Task: estimate the r2SCAN result for the (010) surface of KSiON (Cmce) (remark: on (010), next to K and N).
Answer: energy barrier for dissociating gaseous H$_2$ on the surface (r²SCAN) 0.17 eV, dissociation barrier of adsorbed H$_2$ (r2SCAN) 0.26 eV, energy of the H$_2$ dissociation transition state with the r2SCAN functional 0.17 eV and H$_2$ dissociated-state energy with the fragments next to each other (r2SCAN meta-GGA) 0.06 eV

Task: estimate the r2SCAN result for the (10$\bar{1}$7) surface of rhombohedral B$_2$Mg$_3$O$_2$ (R$\bar{3}$m, rhombohedral) (remark: on (10−17), with the saddle 0.19 eV below the gas).
Answer: energy barrier for dissociating gaseous H$_2$ on the surface (r²SCAN) 0 eV

Q: What does the study of a molecule's splitting in DFT (r2SCAN, on a path from the gas that only a learned potential relaxed) give for the (11$\bar{2}$3) surface of trigonal N$_4$O$_2$Ti$_9$ (P$\bar{3}$c1, trigonal) (remark: on (11−23))?
A: The energy barrier for dissociating gaseous H$_2$ on the surface (r²SCAN) is 0 eV.

Q: What does r2SCAN give for the (01$\bar{1}$2) surface of corundum-type vanadium sesquioxide (R$\bar{3}$c, rhombohedral) (remark: on (01−12), next to O and V)?
A: The energy barrier for dissociating gaseous H$_2$ on the surface (r²SCAN) is 0.71 eV, the dissociation barrier of adsorbed H$_2$ (r2SCAN) is 0.97 eV, the energy of the H$_2$ dissociation transition state with the r2SCAN functional is 0.71 eV and the H$_2$ dissociated-state energy with the fragments next to each other (r2SCAN meta-GGA) is 0.31 eV.

Task: estimate the r2SCAN result for the (001) surface of tetragonal GeHfSe (P4/nmm, tetragonal) (remark: on (001), next to Hf and Se).
Answer: energy barrier for dissociating gaseous H$_2$ on the surface (r²SCAN) 1.82 eV, energy of the H$_2$ dissociation transition state with the r2SCAN functional 1.82 eV and H$_2$ dissociated-state energy with the fragments next to each other (r2SCAN meta-GGA) 1.53 eV

Q: What does r2SCAN give for the (110) surface of KSbO3-type Ir$_3$La$_3$O$_{11}$ (remark: on the O side of (110), with the saddle 0.18 eV below the gas)?
A: The energy barrier for dissociating gaseous H$_2$ on the surface (r²SCAN) is 0 eV.

Task: estimate the r2SCAN result for the (021) surface of monoclinic CuGe$_8$Rh$_7$ (Pm, monoclinic) (remark: on the second side of (021), with the saddle 0.05 eV below the gas).
Answer: energy barrier for dissociating gaseous H$_2$ on the surface (r²SCAN) 0 eV

Task: estimate the the study of a molecule's splitting in DFT (r2SCAN, on a path from the gas that only a learned potential relaxed) result for the (011) surface of monoclinic As$_2$GaGeRh$_4$ (Pm, monoclinic) (remark: on the As side of (011)).
Answer: energy barrier for dissociating gaseous H$_2$ on the surface (r²SCAN) 0 eV

Task: estimate the r2SCAN result for the (100) surface of tetragonal Mo$_6$O$_{12}$Ra (I4/m, tetragonal) (remark: on (100), nearest to Mo and O).
Answer: energy barrier for dissociating gaseous H$_2$ on the surface (r²SCAN) 0.02 eV, dissociation barrier of adsorbed H$_2$ (r2SCAN) 0.30 eV and energy of the H$_2$ dissociation transition state with the r2SCAN functional 0.02 eV

Task: estimate the r2SCAN result for the (010) surface of Ni3Ir2Zn4GeSb (Cmmm) (remark: on (010), nearest to Ge).
Answer: energy barrier for dissociating gaseous H$_2$ on the surface (r²SCAN) 0.94 eV and energy of the H$_2$ dissociation transition state with the r2SCAN functional 0.94 eV

Q: What does r2SCAN give for the (331) surface of orthorhombic Au$_7$In$_3$Pd$_8$ (Cmmm, orthorhombic) (remark: on (331), with the saddle 0.05 eV below the gas)?
A: The energy barrier for dissociating gaseous H$_2$ on the surface (r²SCAN) is 0 eV.

Q: What does r2SCAN give for the (100) surface of BaTiN2 (P21/c) (remark: on (100), with the saddle 0.02 eV below the gas)?
A: The energy barrier for dissociating gaseous H$_2$ on the surface (r²SCAN) is 0 eV.

Task: estimate the r2SCAN result for the (112) surface of tetragonal As$_4$Ge$_2$NiSn (I$\bar{4}$2m, tetragonal) (remark: on the NiSnGe2 side of (112), next to Ni).
Answer: energy barrier for dissociating gaseous H$_2$ on the surface (r²SCAN) 0.37 eV, dissociation barrier of adsorbed H$_2$ (r2SCAN) 0.56 eV, energy of the H$_2$ dissociation transition state with the r2SCAN functional 0.37 eV and H$_2$ dissociated-state energy with the fragments next to each other (r2SCAN meta-GGA) 0.37 eV

Q: What does r2SCAN give for the (001) surface of orthorhombic HfSbSeSi$_4$TiZr (Amm2, orthorhombic) (remark: on the second side of (001), next to Se and Zr)?
A: The energy barrier for dissociating gaseous H$_2$ on the surface (r²SCAN) is 2.06 eV, the energy of the H$_2$ dissociation transition state with the r2SCAN functional is 2.06 eV and the H$_2$ dissociated-state energy with the fragments next to each other (r2SCAN meta-GGA) is 1.78 eV.

Task: estimate the r2SCAN result for the (100) surface of cubic MgPdTe (F$\bar{4}$3m, cubic) (remark: on (100), next to Pd).
Answer: energy barrier for dissociating gaseous H$_2$ on the surface (r²SCAN) 0.16 eV, dissociation barrier of adsorbed H$_2$ (r2SCAN) 0.30 eV, energy of the H$_2$ dissociation transition state with the r2SCAN functional 0.16 eV and H$_2$ dissociated-state energy with the fragments next to each other (r2SCAN meta-GGA) 0.13 eV

Task: estimate the r2SCAN result for the (010) surface of orthorhombic GeMoSi (Cmcm, orthorhombic) (remark: on (010), next to Ge and Si).
Answer: energy barrier for dissociating gaseous H$_2$ on the surface (r²SCAN) 0.57 eV, energy of the H$_2$ dissociation transition state with the r2SCAN functional 0.57 eV and H$_2$ dissociated-state energy with the fragments next to each other (r2SCAN meta-GGA) -0.57 eV